DFT results

In-Ga-Zn oxide (amorphous, 1:3:6 metal atomic ratio), O atom (bonded to 1 In, 1 Ga and 2 Zn; 3.13 Å from the defect) at an O vacancy holding two H (charge 0; as two H on metals; the missing O was bonded to 1 Ga and 3 Zn; nearest metals Ga at 1.6 Å, Zn at 2.1 Å, Zn at 2.2 Å, Zn at 2.7 Å and Zn at 3.4 Å)
functional: HSE06 on r2SCAN geometries
remark: such values missed their lab check; a learned potential made the glass
C_Q(¹⁷O): 3.79 MHz

amorphous In-Ga-Zn oxide (In:Ga:Zn = 1:2:1), O atom (bonded to 1 In, 1 Ga and 2 Zn at 1.86 to 2.34 Å), defect-free, quenched sample 6
functional: r2SCAN with semicore states
remark: such values missed their lab check; a learned potential made the glass
C_Q(¹⁷O): 2.31 MHz